Simulation summary

At the r²SCAN+rVV10 level, the reaction N-H* + Ru(dmpd)2 → N-Ru(dmpd)* + Hdmpd (Ru(dmpd)2 = bis(2,4-dimethylpentadienyl)ruthenium) at a full inhibitor layer of acetic acid (bound by AcOH + NH2* → C2H3O2* + NH3; 4.3 per nm²) on amorphous Si3N4 with surface densities of 4.3 NH2 and 4.3 NH per nm² (in-plane cell area 1.16 nm²) (remark: a spectator ligand has slipped on or left its metal; one patch of a glass that a learned potential made; the slab has a lower form) shows a reacting H-C distance at the transition state of 1.38 Å, a reacting Ru-N distance at the transition state of 2.32 Å, a reacting N-H distance at the transition state of 1.51 Å, a reacting Ru-C distance at the transition state (shortest of 5) of 2.09 Å and a reacting Ru-C distance at the transition state (longest of 5) of 2.27 Å.
At the r²SCAN+rVV10 level, the reaction O-H* + Ru(EtCp)2 → O-Ru(EtCp)* + EtCpH (Ru(EtCp)2 = bis(ethylcyclopentadienyl)ruthenium) at a full inhibitor layer of butyl(dimethylamino)dimethylsilane (bound by SiMe2(nBu)(NMe2) + H* → SiC6H15* + C2H7N; 2.1 per nm²) on a-SiO2 with a surface OH coverage of 4.1 per nm² (in-plane cell area 1.45 nm²) (remark: an unconfirmed saddle; one patch of a glass that a learned potential made; the slab has a lower form) shows a reacting H-C distance at the transition state of 1.36 Å, a reacting Ru-O distance at the transition state of 2.24 Å, a reacting O-H distance at the transition state of 1.23 Å, a reacting Ru-C distance at the transition state (shortest of 5) of 2.14 Å and a reacting Ru-C distance at the transition state (longest of 5) of 2.97 Å.
According to r²SCAN+rVV10, the reaction O-H* + Hf(MeCp)2Me2 → O-Hf(MeCp)2Me* + CH4 (Hf(MeCp)2Me2 = dimethylbis(methylcyclopentadienyl)hafnium) at a full inhibitor layer of (dimethylamino)trimethylsilane (bound by SiMe3(NMe2) + H* → SiC3H9* + C2H7N; 2.5 per nm²), less one molecule per cell, on a-HfO2 with a surface OH coverage of 6.7 per nm² (in-plane cell area 1.19 nm²) (remark: one patch of a glass that a learned potential made) has a reacting H-C distance at the transition state of 1.44 Å, a reacting Hf-O distance at the transition state of 2.26 Å, a reacting O-H distance at the transition state of 1.17 Å and a reacting Hf-C distance at the transition state of 2.54 Å.
According to r²SCAN+rVV10, the reaction O-H* + MoCp2H2 → O-MoH2(C5H5)* + CpH (MoCp2H2 = bis(cyclopentadienyl)dihydridomolybdenum) at a full inhibitor layer of acetylacetone (enol) (bound by Hacac + OH* → C5H7O2* + H2O; 3.6 per nm²), less one molecule per cell, on a-Al2O3 with a surface OH coverage of 7.2 per nm² (in-plane cell area 1.11 nm²) (remark: an unconfirmed saddle; one patch of a glass that a learned potential made; the slab has a lower form) has a reacting H-C distance at the transition state of 1.28 Å, a reacting Mo-O distance at the transition state of 1.97 Å, a reacting O-H distance at the transition state of 1.33 Å, a reacting Mo-C distance at the transition state (shortest of 5) of 2.34 Å and a reacting Mo-C distance at the transition state (longest of 5) of 3.43 Å.